m-HfO$_2$, $\mathrm{Ti_{Hf}}$, charge +1, spin 1/2, about C1 symmetry, nucleus: Ti with 7 O at 1.88 to 2.24 Å, part of the defect, 2.07 Å from the atom with the most spin / PBEsol on HSE06 geometries (remark: transition-metal guests' couplings missed their lab check; the orbital term is left out, and may be large) / ⁴⁷Ti anisotropic hyperfine coupling b (A∥ = a + 2b) -0.15 MHz
rutile TiO2 (P42/mnm), vacancy of O, charge +1, spin 1/2, about Cs symmetry, nucleus: Ti with 6 O at 1.87 to 2.02 Å, 2.82 Å from the atom with the most spin / DD-PBE0 on HSE06 geometries (remark: hardly checked against measurements for such a metal; the defect's images may have set the spin's place; its structure isn't quite that of the measured centre; the orbital term is left out, and may be large) / ⁴⁷Ti anisotropic hyperfine coupling b (A∥ = a + 2b) -1.95 MHz
4H-SiC, $\mathrm{Ti_{Si}}$–$\mathrm{V_{C}}$, 4H polytype, charge +1, spin 1/2, on the hexagonal site of C and the quasi-cubic site of Si, about Cs symmetry, nucleus: Ti with 3 C at 2.00 to 2.13 Å, part of the defect and with the most spin / r2SCAN on HSE06 geometries (remark: transition-metal guests' couplings missed their lab check; the orbital term is left out, and may be large; in a test radical the isotropic part was over 25% off the all-electron value) / ⁴⁷Ti anisotropic hyperfine coupling b (A∥ = a + 2b) 6.03 MHz
bixbyite In$_2$O$_3$, $\mathrm{Ti_{In}}$–$\mathrm{O_{i}}$, charge 0, spin 1/2, on the In site with 6 O at a mean 2.19 Å, about C1 symmetry, nucleus: Ti with 7 O at 1.85 to 2.23 Å, part of the defect, 1.85 Å from the atom with the most spin / DD-PBE0 on HSE06 geometries (remark: transition-metal guests' couplings missed their lab check; this charge is never the stable one; the orbital term is left out, and may be large) / ⁴⁷Ti anisotropic hyperfine coupling b (A∥ = a + 2b) -0.12 MHz
diamond cubic Si, $\mathrm{Ti_{Si}}$, charge -1, spin 1/2, about D2d symmetry, nucleus: Ti with 4 Si at 2.50 Å, part of the defect and with the most spin / PBEsol on HSE06 geometries (remark: transition-metal guests' couplings missed their lab check; sensitive to the k-mesh; the orbital term is left out, and may be large) / ⁴⁷Ti anisotropic hyperfine coupling b (A∥ = a + 2b) 4.69 MHz
m-ZrO$_2$, $\mathrm{Ti_{Zr}}$, charge +1, spin 1/2, about C1 symmetry, nucleus: Ti with 7 O at 1.86 to 2.29 Å, part of the defect, 2.07 Å from the atom with the most spin / PBEsol on HSE06 geometries (remark: transition-metal guests' couplings missed their lab check; a lower, rearranged state exists; the orbital term is left out, and may be large) / ⁴⁷Ti anisotropic hyperfine coupling b (A∥ = a + 2b) -0.15 MHz
wurtzite GaN, $\mathrm{Ti_{i}}$, charge +3, spin 1/2, about Cs symmetry, nucleus: Ti with 6 N at 1.83 to 2.68 Å and 5 Ga at 2.46 to 2.58 Å, part of the defect and with the most spin / PBEsol on HSE06 geometries (remark: transition-metal guests' couplings missed their lab check; the orbital term is left out, and may be large) / ⁴⁷Ti anisotropic hyperfine coupling b (A∥ = a + 2b) 12.5 MHz
HfZrO$_4$ (Pc), $\mathrm{Ti_{Hf}}$, polar orthorhombic phase, Hf and Zr in alternate (001) planes, charge +1, spin 1/2, about C1 symmetry, nucleus: Ti with 7 O at 1.89 to 2.30 Å, part of the defect, 2.14 Å from the atom with the most spin / r2SCAN on HSE06 geometries (remark: transition-metal guests' couplings missed their lab check; a lower, rearranged state exists; the orbital term is left out, and may be large; in a test radical the isotropic part was over 25% off the all-electron value) / ⁴⁷Ti anisotropic hyperfine coupling b (A∥ = a + 2b) -0.20 MHz
β-Si$_3$N$_4$ (P6$_3$/m), $\mathrm{Ti_{Si}}$–$\mathrm{V_{N}}$, charge 0, spin 1/2, on the N site with 3 Si at a mean 1.73 Å, about Cs symmetry, nucleus: Ti with 4 N at 1.91 to 2.75 Å, part of the defect and with the most spin / PBEsol on HSE06 geometries (remark: transition-metal guests' couplings missed their lab check; the orbital term is left out, and may be large) / ⁴⁷Ti anisotropic hyperfine coupling b (A∥ = a + 2b) -7.69 MHz